Computed values

- GaSF, isolated sheet: r²SCAN lattice constant a 3.623 Å, lattice constant b 5.075 Å, height between the outermost atoms 4.213 Å
- Al2Ta2Hf (P4/mbm): r²SCAN lattice constant a 7.172 Å, lattice constant c 3.424 Å, density 11.21 g/cm³, mean distance to the nearest neighbour 2.640 Å, shortest distance between two atoms 2.502 Å
- AlTa4C3 MAX phase, W_Ta defect (3-fold site), 3.12% W: r²SCAN lattice constant a 3.125 Å, lattice constant c 24.12 Å, mean distance from the doped site to its 3 nearest neighbours 2.129 Å, change in volume per atom -0.252 %
- Zn5Hg2S6Se (Cm): r²SCAN lattice constant a 13.09 Å, lattice constant b 3.911 Å, lattice constant c 11.87 Å, β of the conventional cell 95.74 °
- Co3Ir3Ru (P6_3/m), Cu_Ru defect, 1 in 4: PBEsol lattice constant a 6.904 Å, lattice constant c 4.195 Å, mean distance from the doped site to its 12 nearest neighbours 2.585 Å, change in volume per atom -0.376 %
- Ni2Co2Fe3 (R3m): r²SCAN lattice constant a 2.494 Å, lattice constant c 43.70 Å, density 8.524 g/cm³, mean distance to the nearest neighbour 2.491 Å, shortest distance between two atoms 2.488 Å
- Ni3Sn-type InTi3, Zn_In defect, 1 in 6: r²SCAN lattice constant a 5.862 Å, lattice constant c 4.756 Å, mean distance from the doped site to its 12 nearest neighbours 2.881 Å, change in volume per atom -1.585 %
- SnGa4Sb2Se (I-42m): r²SCAN lattice constant a 6.068 Å, lattice constant c 12.12 Å
- Ir5Hf3B2 (P4/mbm), Fe_Ir defect (4-fold site), 1 in 20: r²SCAN lattice constant a 9.231 Å, lattice constant c 3.347 Å, mean distance from the doped site to its 4 nearest neighbours 2.199 Å, change in volume per atom -0.909 %
- FeInCu2Se4 (I-42m): r²SCAN lattice constant a 5.710 Å, lattice constant c 11.22 Å
- AlPt4Sr2Si3 (P-4m2): r²SCAN lattice constant a 4.295 Å, lattice constant c 10.08 Å
- delafossite InAgO2, Hg_In defect, 1 in 7: r²SCAN lattice constant a 3.306 Å, lattice constant c 18.93 Å, mean distance from the doped site to its 6 nearest neighbours 2.342 Å, change in volume per atom 1.252 %